monoclinic FeTiTaO₆ in C2/m, No. 12 | r2SCAN+U | net magnetic moment μ: 0.0 μB/atom